Calculated properties

When ScLiAlSn [Pmmm] is calculated with DFT-HSE06, the bulk modulus is 66 GPa.
When tetragonal Fe2CuInTe4 [I-42m] is calculated with MACE-MPA-0 (machine-learned potential), the bulk modulus is 46 GPa.
When trigonal Cs2CeCl6 (cesium hexachlorocerate(IV)) [P-3m1] is calculated with DFT-r2SCAN, the bulk modulus is 15 GPa.
When orthorhombic CuFe2Ca2 [Immm] is calculated with SevenNet-l3i5 (machine-learned potential) (remark: not the ground state; doubtful: it relaxed to a cell whose proportions differ from the given one's by over 8%), the bulk modulus is 44 GPa.
We ran PET-OMAD-S (machine-learned potential) on tetragonal Rb2HCl [P4/mmm] and found that its bulk modulus is 14 GPa.
When 1T-Lu2CCl2 is calculated with MACE-MPA-0+D3(BJ) (machine-learned potential), the bulk modulus is 37 GPa.
When hexagonal NiCeSi [P63/mmc] is calculated with DFT-r2SCAN, the bulk modulus is 110 GPa.
We ran DFT-PBEsol on tetragonal AlTa3 [P4/mmm] and found that its bulk modulus is 188 GPa.